1. rock salt-type AlN:Ga,Gd (8.33% Ga, 8.33% Gd, relative to all cations), σ = 0, single SQS configuration, Al40Ga4Gd4N48: DFT (r2SCAN) (remark: the same calculation in r2SCAN+rVV10 missed its lab check) energy relative to the wurtzite phase 465.0 meV per formula unit
2. rock salt-type GaN:Zn,Sn (8.33% Zn, 8.33% Sn, relative to all cations), σ = 0, single SQS configuration, Ga40Zn4Sn4N48: DFT-PBEsol (remark: the same calculation in r2SCAN+rVV10 missed its lab check) energy relative to the wurtzite phase 761.4 meV per formula unit
3. B3-type AlN with cation-site occupancies of 16.7% B and 16.7% Lu, σ = 0, single SQS configuration, Al32B8Lu8N48: r2SCAN+rVV10 (remark: not checked against measurements) energy relative to the wurtzite phase 58.4 meV per formula unit
4. zinc blende AlN with Be on 25% of the cation sites and Sn on 25% of the cation sites, stress-free, one quasi-random Al24Be12Sn12N48 cell: r2SCAN+rVV10 (remark: not checked against measurements) energy relative to the wurtzite phase 28.9 meV per formula unit
5. Mg/Si co-substituted Al0.75Sc0.25N in the layered hexagonal phase, kept flat, with cation-site fractions of 2.08% and 2.08%, respectively, σ = 0, single SQS configuration, Al34Sc12SiMgN48: r2SCAN+rVV10 (remark: not checked against measurements) energy relative to the wurtzite phase 114.0 meV per formula unit
6. BeO in the flat-layer P6_3/mmc-type hexagonal structure (planarity imposed), 41.7% of cation sites occupied by Mg, σ = 0, single SQS configuration, Be28Mg20O48: DFT-PBEsol (remark: not checked against measurements) energy relative to the wurtzite phase 159.9 meV per formula unit
7. ZnS in the flat-layer P6_3/mmc-type hexagonal structure (planarity imposed), 8.33% of cation sites occupied by Cd, σ = 0, single SQS configuration, Zn44Cd4S48: DFT (r2SCAN) (remark: not checked against measurements) energy relative to the wurtzite phase 332.5 meV per formula unit
8. B3-type Al0.75Sc0.25N with cation-site occupancies of 2.08% Mg and 2.08% Hf, σ = 0, single SQS configuration, Al34Sc12HfMgN48: DFT (r2SCAN) (remark: not checked against measurements) energy relative to the wurtzite phase 109.5 meV per formula unit